| formula | system | method | remark | result |
|---|---|---|---|---|
| aqueous cleavage of the Si-H bond of Si(SiH3)(NH2)(OH)-H (a cluster model of silicon with nitrogen) by HF | 3 further explicit waters, etchant at 1 mol/L, associative path | ωB97M-V/C-PCM//B3LYP-D4 | this method missed its lab check | Gibbs free energy of the reactant complex relative to the separated reactants at 25 °C 11.9 kJ/mol; Gibbs energy of the first transition state relative to the separated reactants (Si-F forms and Si-O forms, 25 °C) 48.8 kJ/mol; Gibbs energy of the addition intermediate at 25 °C measured from the isolated reactants 4.7 kJ/mol; ΔG‡ of TS2 measured from the separated reactants at 25 °C (Si–H scission and 3 H transfers) 65.3 kJ/mol; Gibbs free energy change from the separated reactants to the product complex at 25 °C -122.7 kJ/mol |
| Sb-for-Te substitution in a freestanding 2H-phase MoTe2 monolayer | - | rev-vdW-DF2 | such values missed their lab check | donor level (+1/0) above E_v -0.20 eV; donor level (+1/0) below E_c 1.31 eV; (+1/0) charge transition level relative to the vacuum level -5.28 eV; acceptor level (0/-1) above E_v 0.37 eV; acceptor level (0/-1) below E_c 0.74 eV; (0/-1) charge transition level relative to the vacuum level -4.71 eV |